Task: estimate the LAK on r2SCAN geometries result for an H that isn't a hydroxyl's at interstitial H (charge 0; with a neutral H atom or a hole on O) in amorphous InGaZnO4 (cooled at 270 K/ps) (remark: a learned potential made the glass; such forms are almost never the stable ones; some sites aren't minima in HSE06; most sites ionize in HSE06).
Answer: mean ¹H Fermi contact hyperfine coupling across 8 sites 760 MHz, minimum isotropic ¹H hyperfine coupling constant over 8 sites 515 MHz, isotropic part of the ¹H hyperfine tensor (highest value among 8 sites) 1011 MHz and SD (1σ) of ¹H a_iso over 8 sites 181 MHz

Task: estimate the LAK on r2SCAN geometries result for an H atom (neighbours Zn at 1.73 Å (which has 3 O), Ga at 1.85 Å (3 O); nearest O at 2.55 and 2.77 Å) at an O vacancy holding one H (charge 0; as H on metal; the missing O was bonded to 1 Ga and 3 Zn; nearest metals Ga at 1.8 Å, Zn at 1.9 Å, Zn at 2.4 Å, Zn at 2.7 Å and Ga at 2.9 Å) in amorphous oxide with a metal composition of In:Ga:Zn = 1:3:6 (remark: not checked against measurements; a learned potential made the glass; it may ionize in a larger cell; this form is never the stable one in HSE06).
Answer: ¹H isotropic hyperfine coupling constant 73.7 MHz, smallest-magnitude principal value of the ¹H hyperfine tensor 67.5 MHz, ¹H HFCC (intermediate-magnitude principal component) 68.4 MHz and largest-magnitude principal value of the ¹H hyperfine tensor 85.2 MHz

Task: estimate the r2SCAN meta-GGA result for an H atom (neighbours Zn at 1.63 Å (which has 3 O), In at 2.09 Å (5 O); nearest O at 2.24 and 2.50 Å; H at 1.94 Å) with the most spin in its sphere at an O vacancy holding two H (charge +1; as two H on metals; the missing O was bonded to 1 In, 1 Ga and 1 Zn; nearest metals Zn at 1.7 Å, Ga at 2.0 Å, In at 2.3 Å, Ga at 2.8 Å and Zn at 3.6 Å) in amorphous oxide with a metal composition of In:Ga:Zn = 2:1:1 (remark: a learned potential made the glass; the structure isn't a minimum in HSE06; this form is never the stable one in HSE06).
Answer: ¹H isotropic hyperfine coupling constant 645 MHz, smallest-magnitude principal value of the ¹H hyperfine tensor 640 MHz, ¹H HFCC (intermediate-magnitude principal component) 647 MHz and largest-magnitude principal value of the ¹H hyperfine tensor 648 MHz

Q: What does LAK on r2SCAN geometries give for an H atom (neighbours Ga at 2.07 Å (which has 5 O), Ga at 2.07 Å (4 O); nearest O at 2.23 and 2.26 Å) with the most spin in its sphere at interstitial H (charge 0; as H on metal; nearest metals Ga at 2.1 Å, Ga at 2.1 Å, Ga at 2.6 Å, Ga at 3.0 Å and Ga at 3.1 Å) in amorphous indium gallium oxide with an atomic In:Ga ratio of 1:5 (remark: a learned potential made the glass; this form is never the stable one in HSE06)?
A: The ¹H isotropic hyperfine coupling constant is 1202 MHz, the smallest-magnitude principal value of the ¹H hyperfine tensor is 1196 MHz, the ¹H HFCC (intermediate-magnitude principal component) is 1204 MHz and the largest-magnitude principal value of the ¹H hyperfine tensor is 1207 MHz.

Task: estimate the r2SCAN meta-GGA result for an H atom (neighbours Zn at 1.72 Å (which has 4 O), Zn at 1.87 Å (4 O); nearest O at 2.23 and 2.31 Å) with the most spin in its sphere at interstitial H (charge 0; as H on metal; nearest metals Zn at 1.7 Å, Zn at 1.9 Å, Zn at 2.5 Å, Zn at 3.1 Å and Zn at 3.1 Å) in amorphous indium zinc oxide with an atomic In:Zn ratio of 1:1 (remark: a learned potential made the glass; the structure isn't a minimum in HSE06; this form is never the stable one in HSE06).
Answer: ¹H isotropic hyperfine coupling constant 796 MHz, smallest-magnitude principal value of the ¹H hyperfine tensor 795 MHz, ¹H HFCC (intermediate-magnitude principal component) 796 MHz and largest-magnitude principal value of the ¹H hyperfine tensor 798 MHz

Q: What does LAK on r2SCAN geometries give for an H atom (neighbours Zn at 1.66 Å (which has 3 O), Zn at 1.72 Å (3 O); nearest O at 2.69 and 2.71 Å) at an O vacancy holding one H (charge 0; as H on metal; the missing O was bonded to 5 Zn; nearest metals Zn at 2.0 Å, Zn at 2.2 Å, Zn at 2.2 Å, Zn at 2.4 Å and Zn at 2.4 Å) in amorphous Ga-Zn oxide (Ga:Zn = 1:5) (remark: not checked against measurements; a learned potential made the glass; it may ionize in a larger cell; this form is never the stable one in HSE06)?
A: The ¹H isotropic hyperfine coupling constant is 48.5 MHz, the smallest-magnitude principal value of the ¹H hyperfine tensor is 45.4 MHz, the ¹H HFCC (intermediate-magnitude principal component) is 45.9 MHz and the largest-magnitude principal value of the ¹H hyperfine tensor is 54.3 MHz.

Q: What does HSE06 on r2SCAN geometries give for an H atom (neighbours Zn at 1.85 Å (which has 4 O), Zn at 1.89 Å (5 O); nearest O at 2.27 and 2.36 Å) with the most spin in its sphere at interstitial H (charge 0; as H on metal; nearest metals Zn at 1.8 Å, Zn at 1.9 Å, Zn at 2.4 Å, In at 2.6 Å and In at 2.9 Å) in amorphous indium zinc oxide with an atomic In:Zn ratio of 2:1 (remark: a learned potential made the glass; the structure isn't a minimum in HSE06; this form is never the stable one in HSE06)?
A: The ¹H isotropic hyperfine coupling constant is 913 MHz, the smallest-magnitude principal value of the ¹H hyperfine tensor is 911 MHz, the ¹H HFCC (intermediate-magnitude principal component) is 913 MHz and the largest-magnitude principal value of the ¹H hyperfine tensor is 913 MHz.

Task: estimate the r2SCAN meta-GGA result for an H atom (neighbours Ga at 1.61 Å (which has 4 O), In at 2.11 Å (3 O); nearest O at 2.44 and 2.56 Å) at an O vacancy holding one H (charge 0; as H on metal; the missing O was bonded to 1 In and 3 Ga; nearest metals Ga at 2.1 Å, In at 2.1 Å, Ga at 2.3 Å, Ga at 2.4 Å and Ga at 3.3 Å) in amorphous indium gallium oxide with an atomic In:Ga ratio of 1:2 (remark: not checked against measurements; a learned potential made the glass; this form is never the stable one in HSE06).
Answer: ¹H isotropic hyperfine coupling constant 68.3 MHz, smallest-magnitude principal value of the ¹H hyperfine tensor 58.4 MHz, ¹H HFCC (intermediate-magnitude principal component) 58.8 MHz and largest-magnitude principal value of the ¹H hyperfine tensor 87.8 MHz

Task: estimate the LAK on r2SCAN geometries result for an H atom (neighbours Ga at 1.61 Å (which has 3 O), Zn at 1.68 Å (3 O); nearest O at 2.57 and 2.73 Å) at an O vacancy holding one H (charge 0; as H on metal; the missing O was bonded to 2 Ga and 1 Zn; nearest metals Ga at 1.6 Å, Ga at 2.0 Å, Zn at 2.2 Å, Ga at 3.3 Å and Ga at 3.5 Å) in amorphous gallium zinc oxide with an atomic Ga:Zn ratio of 1:1 (remark: not checked against measurements; a learned potential made the glass; it may ionize in a larger cell; this form is never the stable one in HSE06).
Answer: ¹H isotropic hyperfine coupling constant 78.2 MHz, smallest-magnitude principal value of the ¹H hyperfine tensor 71.1 MHz, ¹H HFCC (intermediate-magnitude principal component) 71.6 MHz and largest-magnitude principal value of the ¹H hyperfine tensor 92.0 MHz

Task: estimate the HSE06 on r2SCAN geometries result for an H that isn't a hydroxyl's at interstitial H (charge 0; with a neutral H atom or a hole on O) in amorphous In-Zn oxide (In:Zn = 1:2) (remark: a learned potential made the glass; such forms are almost never the stable ones; some sites aren't minima in HSE06; most sites ionize in HSE06).
Answer: mean ¹H Fermi contact hyperfine coupling across 12 sites 791 MHz, minimum isotropic ¹H hyperfine coupling constant over 12 sites 486 MHz, isotropic part of the ¹H hyperfine tensor (highest value among 12 sites) 1210 MHz, SD (1σ) of ¹H a_iso over 12 sites 180 MHz, isotropic ¹H hyperfine coupling (mean over the 4 sites where it's bonded to 1 In and 1 Zn) 801 MHz and isotropic ¹H hyperfine coupling (mean over the 4 sites where it's bonded to 2 Zn) 652 MHz

Q: What does LAK on r2SCAN geometries give for an H atom (neighbours Ga at 1.55 Å (which has 4 O); nearest O at 2.52 and 2.56 Å) at an O vacancy holding one H (charge 0; as H on metal; the missing O was bonded to 3 Ga; nearest metals Ga at 1.2 Å, Ga at 1.8 Å, Ga at 2.5 Å, Ga at 3.1 Å and Ga at 3.2 Å) in amorphous Ga2O3 (remark: not checked against measurements; a learned potential made the glass; this form is never the stable one in HSE06)?
A: The ¹H isotropic hyperfine coupling constant is 16.3 MHz, the smallest-magnitude principal value of the ¹H hyperfine tensor is 14.1 MHz, the ¹H HFCC (intermediate-magnitude principal component) is 15.3 MHz and the largest-magnitude principal value of the ¹H hyperfine tensor is 19.7 MHz.

Q: What does HSE06 on r2SCAN geometries give for an H atom (neighbours Zn at 1.67 Å (which has 3 O), Zn at 2.05 Å (4 O), In at 2.15 Å (5 O); nearest O at 2.60 and 2.61 Å) at an O vacancy holding one H (charge 0; as H on metal; the missing O was bonded to 1 In, 1 Ga and 2 Zn; nearest metals Zn at 1.7 Å, Zn at 1.9 Å, Ga at 2.2 Å, In at 2.4 Å and Ga at 3.5 Å) in amorphous oxide with a metal composition of In:Ga:Zn = 1:4:1 (remark: not checked against measurements; a learned potential made the glass; this form is never the stable one in HSE06)?
A: The ¹H isotropic hyperfine coupling constant is 2.3 MHz, the smallest-magnitude principal value of the ¹H hyperfine tensor is 1.1 MHz, the ¹H HFCC (intermediate-magnitude principal component) is 1.6 MHz and the largest-magnitude principal value of the ¹H hyperfine tensor is 4.3 MHz.

Q: What does r2SCAN meta-GGA give for an H atom (neighbours In at 1.79 Å (which has 4 O), In at 2.29 Å (3 O); nearest O at 2.71 and 2.71 Å) at an O vacancy holding one H (charge 0; as H on metal; the missing O was bonded to 4 In; nearest metals In at 2.1 Å, In at 2.1 Å, In at 2.6 Å, In at 2.6 Å and In at 2.9 Å) in amorphous oxide with a metal composition of In:Ga:Zn = 3:1:1 (remark: not checked against measurements; a learned potential made the glass; it may ionize in a larger cell; this form is never the stable one in HSE06)?
A: The ¹H isotropic hyperfine coupling constant is 34.7 MHz, the smallest-magnitude principal value of the ¹H hyperfine tensor is 30.0 MHz, the ¹H HFCC (intermediate-magnitude principal component) is 30.4 MHz and the largest-magnitude principal value of the ¹H hyperfine tensor is 43.7 MHz.

Task: estimate the HSE06 on r2SCAN geometries result for an H atom (neighbours In at 1.85 Å (which has 4 O), In at 1.94 Å (4 O); nearest O at 2.70 and 2.71 Å) at an O vacancy holding one H (charge 0; as H on metal; the missing O was bonded to 3 In; nearest metals In at 1.9 Å, In at 2.1 Å, Ga at 3.2 Å, In at 3.3 Å and In at 3.5 Å) in amorphous In-Ga oxide (In:Ga = 1:1) (remark: not checked against measurements; a learned potential made the glass; it may ionize in a larger cell; this form is never the stable one in HSE06).
Answer: ¹H isotropic hyperfine coupling constant 5.1 MHz, smallest-magnitude principal value of the ¹H hyperfine tensor 4.1 MHz, ¹H HFCC (intermediate-magnitude principal component) 4.4 MHz and largest-magnitude principal value of the ¹H hyperfine tensor 6.8 MHz

Task: estimate the r2SCAN meta-GGA result for an H atom (neighbours Zn at 1.85 Å (which has 4 O); nearest O at 2.33 and 2.50 Å) with the most spin in its sphere at interstitial H (charge 0; as H on metal; nearest metals Zn at 1.9 Å, Zn at 2.5 Å, Ga at 2.5 Å, Zn at 2.7 Å and Ga at 3.0 Å) in amorphous oxide with a metal composition of In:Ga:Zn = 1:3:2 (remark: a learned potential made the glass; the structure isn't a minimum in HSE06; this form is never the stable one in HSE06).
Answer: ¹H isotropic hyperfine coupling constant 1090 MHz, smallest-magnitude principal value of the ¹H hyperfine tensor 1087 MHz, ¹H HFCC (intermediate-magnitude principal component) 1090 MHz and largest-magnitude principal value of the ¹H hyperfine tensor 1093 MHz

Task: estimate the LAK on r2SCAN geometries result for an H atom (neighbours Zn at 1.67 Å (which has 4 O); nearest O at 2.22 and 2.55 Å) with the most spin in its sphere at interstitial H (charge 0; as H on metal; nearest metals Zn at 1.7 Å, Zn at 2.3 Å, Ga at 2.9 Å, Ga at 3.2 Å and Ga at 3.3 Å) in amorphous oxide with a metal composition of In:Ga:Zn = 3:2:1 (remark: a learned potential made the glass; the structure isn't a minimum in HSE06; this form is never the stable one in HSE06).
Answer: ¹H isotropic hyperfine coupling constant 802 MHz, smallest-magnitude principal value of the ¹H hyperfine tensor 799 MHz, ¹H HFCC (intermediate-magnitude principal component) 802 MHz and largest-magnitude principal value of the ¹H hyperfine tensor 805 MHz